Compound & Method & Remark & Minimum energy thermochemically required for the reaction at 0 K [eV] \\
\hline
gas-phase dissociative ionization e⁻ + Ta(NtBu)Br → TaBr + NtBu⁺ (rearranged) + 2 e⁻ & B2GP-PLYP-D3(BJ)//ωB97X-D3(BJ) & not checked against measurements; includes a large, rough spin-orbit shift; a ground state's spin is unsure; spin-contaminated & 12.37 \\